First-principles data

DFT-PBE predicts that orthorhombic Sn<sub>2</sub>GeSiO<sub>8</sub> (Pmmm) (+0.8% [100] uniaxial strain) has a hole conductivity effective mass (directional harmonic mean) of 1.641 m0, an elastic strain energy of 0.610 meV atom⁻¹ and a σ (uniaxial, tension positive) of 2.410 GPa. AM05 predicts that tetragonal Ti<sub>5</sub>SiN<sub>8</sub> (I-4) has a hole conductivity effective mass (directional harmonic mean) of 1.575 m0.